GaHKSb in P3m1, trigonal, temperature: 600, bands: hse06, carriers: electrons, doping: 19 by strained cells' stresses (r2SCAN) → longitudinal modulus used as AMSET input 54 GPa
3R-Cl2Zr, temperature: 600, carriers: holes, doping: 20 by strained cells' stresses (r2SCAN+rVV10) → longitudinal modulus used as AMSET input 74 GPa